Calculated properties

Compound	Symmetry	System	Functional	Remark	Result
CaF$_{2}$ (calcium fluoride)	Fm$\bar{3}$m, No. 225	Zn$_\text{i}$ migration, path: the lowest for long-range travel, charge 0	r2SCAN	an unconfirmed saddle; not checked against measurements	migration barrier at a hydrostatic volume change of -1.5% 1.087 eV; migration barrier at a hydrostatic volume change of +1.5% 1.068 eV; migration barrier at -2% biaxial strain in the (001) plane in the most favourable orientation 1.020 eV; migration barrier at -1% strain under uniaxial stress along [110] in the most favourable orientation 1.040 eV
cubic BAs	F-43m	Ar migration by the interstitial mechanism, path: the lowest for long-range travel, charge 0	r2SCAN	not checked against measurements	migration barrier at a hydrostatic volume change of -1.5% 1.888 eV; migration barrier at a hydrostatic volume change of +1.5% 1.759 eV; migration barrier at -2% biaxial strain in the (001) plane in the most favourable orientation 1.925 eV; migration barrier at +2% biaxial strain in the (001) plane in the most favourable orientation 1.679 eV; migration barrier at -1% strain under uniaxial stress along [110] in the most favourable orientation 1.917 eV; migration barrier at +1% strain under uniaxial stress along [110] in the most favourable orientation 1.834 eV
CdTe (cadmium telluride)	-	B$_\text{i}$ migration, path: the lowest for long-range travel, charge +3	r2SCAN	not checked against measurements	migration barrier at a hydrostatic volume change of -1.5% 0.974 eV; migration barrier at a hydrostatic volume change of +1.5% 1.125 eV; migration barrier at -2% biaxial strain in the (001) plane in the most favourable orientation 0.983 eV; migration barrier at +2% biaxial strain in the (001) plane in the most favourable orientation 1.100 eV; migration barrier at -1% strain under uniaxial stress along [110] in the most favourable orientation 1.016 eV; migration barrier at +1% strain under uniaxial stress along [110] in the most favourable orientation 1.044 eV